{"formula": "Ge dangling bond (backed by two Ge and one Si) with B in place of the Ge near the interface of SiO2 on relaxed Si0.25Ge0.75(001)", "case": "0.5 Å deep in Si0.25Ge0.75, measured from interface 2", "xc": "r2SCAN", "remark": "one site in one model; shallow levels aren't counted", "stable charge state q at EF = EV (Si0.25Ge0.75) [e]": 0.00, "stable defect charge state at EF = EC of Si0.25Ge0.75 [e]": -1}